Calculated properties

* double perovskite La2CoIrO6: r²SCAN+U rms vibrational amplitude of lanthanum along a single axis at T = 0 K 0.034 Å, rms vibrational amplitude of cobalt along a single axis at T = 0 K 0.040 Å, rms vibrational amplitude of iridium along a single axis at T = 0 K 0.026 Å, rms vibrational amplitude of oxygen along a single axis at T = 0 K 0.058 Å
* Be3Al2Si6O18 in P6/mcc: r2SCAN rms vibrational amplitude of beryllium along a single axis at T = 0 K 0.059 Å, rms vibrational amplitude of aluminum along a single axis at T = 0 K 0.043 Å, rms vibrational amplitude of silicon along a single axis at T = 0 K 0.038 Å, rms vibrational amplitude of oxygen along a single axis at T = 0 K 0.055 Å
* tetragonal magnesium boron nitride in P4/mmm, No. 123: r2SCAN rms vibrational amplitude of magnesium along a single axis at T = 0 K 0.052 Å, rms vibrational amplitude of boron along a single axis at T = 0 K 0.058 Å, rms vibrational amplitude of nitrogen along a single axis at T = 0 K 0.057 Å
* trigonal CaScRuO6 in P-31c, No. 163: r2SCAN rms vibrational amplitude of calcium along a single axis at T = 0 K 0.050 Å, rms vibrational amplitude of scandium along a single axis at T = 0 K 0.048 Å, rms vibrational amplitude of ruthenium along a single axis at T = 0 K 0.035 Å, rms vibrational amplitude of oxygen along a single axis at T = 0 K 0.060 Å
* rhombohedral ZnCoTi(PO4)3 in R3c, No. 161: r²SCAN+U rms vibrational amplitude of zinc along a single axis at T = 0 K 0.050 Å, rms vibrational amplitude of cobalt along a single axis at T = 0 K 0.040 Å, rms vibrational amplitude of titanium along a single axis at T = 0 K 0.039 Å, rms vibrational amplitude of phosphorus along a single axis at T = 0 K 0.040 Å, rms vibrational amplitude of oxygen along a single axis at T = 0 K 0.060 Å
* Ca3WO6 in P21/c: r2SCAN rms vibrational amplitude of calcium along a single axis at T = 0 K 0.048 Å, rms vibrational amplitude of tungsten along a single axis at T = 0 K 0.027 Å, rms vibrational amplitude of oxygen along a single axis at T = 0 K 0.059 Å
* cubic RhPSe in P2_13, No. 198: r2SCAN rms vibrational amplitude of rhodium along a single axis at T = 0 K 0.030 Å, rms vibrational amplitude of phosphorus along a single axis at T = 0 K 0.042 Å, rms vibrational amplitude of selenium along a single axis at T = 0 K 0.034 Å
* Ag2MnSnS4 in I-42m: r2SCAN rms vibrational amplitude of silver along a single axis at T = 0 K 0.058 Å, rms vibrational amplitude of manganese along a single axis at T = 0 K 0.053 Å, rms vibrational amplitude of tin along a single axis at T = 0 K 0.041 Å, rms vibrational amplitude of sulfur along a single axis at T = 0 K 0.056 Å
* Mg5Ni3O8 in R-3m: r²SCAN+U rms vibrational amplitude of magnesium along a single axis at T = 0 K 0.047 Å, rms vibrational amplitude of nickel along a single axis at T = 0 K 0.037 Å, rms vibrational amplitude of oxygen along a single axis at T = 0 K 0.051 Å
* GaP3O9 in P21/c: r2SCAN rms vibrational amplitude of gallium along a single axis at T = 0 K 0.037 Å, rms vibrational amplitude of phosphorus along a single axis at T = 0 K 0.041 Å, rms vibrational amplitude of oxygen along a single axis at T = 0 K 0.060 Å
* monoclinic K3PuO4(OH)2·2H2O in P2_1/c, No. 14: r2SCAN rms vibrational amplitude of potassium along a single axis at T = 0 K 0.063 Å, rms vibrational amplitude of plutonium along a single axis at T = 0 K 0.032 Å, rms vibrational amplitude of oxygen along a single axis at T = 0 K 0.070 Å, rms vibrational amplitude of hydrogen along a single axis at T = 0 K 0.132 Å
* MgZnS2 in Pmn21: r2SCAN rms vibrational amplitude of magnesium along a single axis at T = 0 K 0.059 Å, rms vibrational amplitude of zinc along a single axis at T = 0 K 0.048 Å, rms vibrational amplitude of sulfur along a single axis at T = 0 K 0.052 Å
* triclinic Ca2(Se2O5)(SeO3) in P-1, No. 2: r2SCAN rms vibrational amplitude of calcium along a single axis at T = 0 K 0.049 Å, rms vibrational amplitude of selenium along a single axis at T = 0 K 0.042 Å, rms vibrational amplitude of oxygen along a single axis at T = 0 K 0.065 Å
* Ag6SnF12 in R-3: r2SCAN rms vibrational amplitude of silver along a single axis at T = 0 K 0.047 Å, rms vibrational amplitude of tin along a single axis at T = 0 K 0.038 Å, rms vibrational amplitude of fluorine along a single axis at T = 0 K 0.078 Å
* tetragonal Ba2ZrMoO6 in I4/mmm, No. 139: r²SCAN+U rms vibrational amplitude of barium along a single axis at T = 0 K 0.036 Å, rms vibrational amplitude of zirconium along a single axis at T = 0 K 0.031 Å, rms vibrational amplitude of molybdenum along a single axis at T = 0 K 0.030 Å, rms vibrational amplitude of oxygen along a single axis at T = 0 K 0.060 Å
* 2H-silver indium oxide in P6_3/mmc, No. 194: r2SCAN rms vibrational amplitude of silver along a single axis at T = 0 K 0.046 Å, rms vibrational amplitude of indium along a single axis at T = 0 K 0.034 Å, rms vibrational amplitude of oxygen along a single axis at T = 0 K 0.053 Å
* triclinic NiV(BO3)2 in P-1, No. 2: r²SCAN+U rms vibrational amplitude of nickel along a single axis at T = 0 K 0.039 Å, rms vibrational amplitude of vanadium along a single axis at T = 0 K 0.036 Å, rms vibrational amplitude of boron along a single axis at T = 0 K 0.051 Å, rms vibrational amplitude of oxygen along a single axis at T = 0 K 0.051 Å
* gamma-triphosphorus pentanitride: r2SCAN rms vibrational amplitude of phosphorus along a single axis at T = 0 K 0.036 Å, rms vibrational amplitude of nitrogen along a single axis at T = 0 K 0.048 Å
* monoclinic GaAl2CrS6 in C2/c, No. 15: r2SCAN rms vibrational amplitude of gallium along a single axis at T = 0 K 0.046 Å, rms vibrational amplitude of aluminum along a single axis at T = 0 K 0.051 Å, rms vibrational amplitude of chromium along a single axis at T = 0 K 0.042 Å, rms vibrational amplitude of sulfur along a single axis at T = 0 K 0.051 Å
* La2CuSnO6 in P21/m: r2SCAN rms vibrational amplitude of lanthanum along a single axis at T = 0 K 0.034 Å, rms vibrational amplitude of copper along a single axis at T = 0 K 0.040 Å, rms vibrational amplitude of tin along a single axis at T = 0 K 0.030 Å, rms vibrational amplitude of oxygen along a single axis at T = 0 K 0.059 Å
* hexagonal potassium ditelluride in P-62m, No. 189: r²SCAN+rVV10 rms vibrational amplitude of potassium along a single axis at T = 0 K 0.068 Å, rms vibrational amplitude of tellurium along a single axis at T = 0 K 0.051 Å
* monoclinic CuTi2O5 in C2/c, No. 15: r2SCAN rms vibrational amplitude of copper along a single axis at T = 0 K 0.041 Å, rms vibrational amplitude of titanium along a single axis at T = 0 K 0.040 Å, rms vibrational amplitude of oxygen along a single axis at T = 0 K 0.056 Å
* half-Heusler VCoGe: r2SCAN rms vibrational amplitude of vanadium along a single axis at T = 0 K 0.038 Å, rms vibrational amplitude of cobalt along a single axis at T = 0 K 0.036 Å, rms vibrational amplitude of germanium along a single axis at T = 0 K 0.036 Å
* tetragonal PdCrSbO6 in P4_2nm, No. 102: r²SCAN+U rms vibrational amplitude of palladium along a single axis at T = 0 K 0.027 Å, rms vibrational amplitude of chromium along a single axis at T = 0 K 0.035 Å, rms vibrational amplitude of antimony along a single axis at T = 0 K 0.028 Å, rms vibrational amplitude of oxygen along a single axis at T = 0 K 0.053 Å